Simulation summary

We ran r2SCAN on YSc3Pt4Ag4 (Cm) and found that its mean Y–neighbor distance (11 nearest neighbors) is 3.017 Å and its mean Sc–neighbor distance (11 nearest neighbors) is 2.984 Å.